Q: What does r2SCAN+SOC give for a (11-20)-oriented Mg2HgZn2Se5 surface (space group R3m, no. 160) (4.1 Å film) (remark: doubtful: it includes the strain energy of another functional's geometry)?
A: The γ_surf is 0.31 J/m^2.

Q: What does GGA-PBEsol give for the (101) surface of TiRh5Ga4 (space group P4/mmm) (11.5 Å film)?
A: The γ_surf is 2.30 J/m^2.

Q: What does PET-MAD-S 1.6 (machine-learned potential) give for the (100) surface of SrMgPt2Sn (space group I-4m2) (4.3 Å film)?
A: The γ_surf is 0.99 J/m^2.

Task: estimate the GGA-PBEsol result for the (110) surface of MnCoO4 (space group Imma) (6.0 Å film) (remark: doubtful).
Answer: γ_surf 0.90 J/m^2

Task: estimate the GGA-PBEsol result for a (100)-oriented CaGa2Sn surface (space group Pnma, no. 62) (10.7 Å film).
Answer: γ_surf 0.69 J/m^2

Q: What does r2SCAN+D4+SOC give for a (001)-oriented In2GaAlSe6 surface (space group C2/c, no. 15) (7.9 Å film) (remark: doubtful: it includes the strain energy of another functional's geometry)?
A: The γ_surf is 0.50 J/m^2.

Task: estimate the GGA-PBEsol result for a (10-10)-oriented Ni3Au2CuSn6 surface (space group P-3m1, no. 164) (10.6 Å film).
Answer: γ_surf 1.06 J/m^2

Task: estimate the HISS result for the (11-20) surface of KCuTe (space group P-6m2) (11.0 Å film) (remark: doubtful: it includes the strain energy of another functional's geometry).
Answer: γ_surf 0.36 J/m^2

Q: What does HSE give for a (100)-oriented MgCdO2 surface (space group Pmmn, no. 59) (9.4 Å film)?
A: The γ_surf is 1.65 J/m^2.

Q: What does GGA-PBEsol give for a (110)-oriented Y5RuIr4 surface (space group P4/mmm, no. 123) (4.8 Å film)?
A: The γ_surf is 1.39 J/m^2.

Task: estimate the HSE result for a (100)-oriented CaAg2Zn2 surface (space group I4/mmm, no. 139) (8.3 Å film) (remark: doubtful: it includes the strain energy of another functional's geometry).
Answer: γ_surf 0.79 J/m^2

Q: What does r²SCAN give for a (101)-oriented rutile-type calcium chloride surface (6.9 Å film)?
A: The γ_surf is 0.33 J/m^2.

Task: estimate the LDA result for a (010)-oriented Cd4S3Se surface (space group C2/m, no. 12) (9.6 Å film) (remark: doubtful: it includes the strain energy of another functional's geometry).
Answer: γ_surf 0.82 J/m^2

Task: estimate the HSE result for the (110) surface of Hf3RuZn2 (space group P4/mmm) (4.6 Å film) (remark: doubtful: it includes the strain energy of another functional's geometry).
Answer: γ_surf 1.97 J/m^2

Task: estimate the LDA result for a (111)-oriented iron surface (space group Fm-3m, no. 225) (11.8 Å film) (remark: doubtful: it includes the strain energy of another functional's geometry).
Answer: γ_surf 3.52 J/m^2
Experimentally, Fe (phase not stated) has a mean surface energy of 2.1 J/m² (generally measured just below melting point).

Task: estimate the PET-OMat-S (machine-learned potential) result for a (100)-oriented Cd4HgSSe4 surface (space group Imm2, no. 44) (8.6 Å film).
Answer: γ_surf 0.24 J/m^2

Task: estimate the HSE result for the (001) surface of SrLa2SnO6 (space group P21/c) (6.0 Å film).
Answer: γ_surf 0.80 J/m^2

Q: What does MACE-MPA-0 (machine-learned potential) give for the (110) surface of TaPt (space group P4/mmm) (9.9 Å film)?
A: The γ_surf is 2.43 J/m^2.

Q: What does HSE give for a (11-20)-oriented VTa2NbC4 surface (space group R3m, no. 160) (4.6 Å film) (remark: doubtful: it includes the strain energy of another functional's geometry)?
A: The γ_surf is 3.53 J/m^2.

Task: estimate the HSE result for a (10-10)-oriented Sc6MoAs2 surface (space group P-62m, no. 189) (18.8 Å film) (remark: doubtful: it includes the strain energy of another functional's geometry).
Answer: γ_surf 1.02 J/m^2

Q: What does GGA-PBEsol give for a (10-10)-oriented HfZr2Ru3 surface (space group P-3m1, no. 164) (11.8 Å film)?
A: The γ_surf is 2.60 J/m^2.

Task: estimate the HSE result for a (110)-oriented SrCa2Al surface (space group P4mm, no. 99) (8.2 Å film) (remark: doubtful: it includes the strain energy of another functional's geometry).
Answer: γ_surf 0.52 J/m^2

Task: estimate the GGA-PBEsol result for a (100)-oriented CsGaH4 surface (space group Pnma, no. 62) (9.9 Å film) (remark: doubtful: the cells may differ in a second way, such as a distortion that only some of them made, so their differences needn't come from the stated change).
Answer: γ_surf 0.13 J/m^2

Q: What does SCAN+rVV10 give for the (100) surface of Zr2IrPtSi2 (space group Pmn21) (7.8 Å film) (remark: doubtful: it includes the strain energy of another functional's geometry)?
A: The γ_surf is 2.75 J/m^2.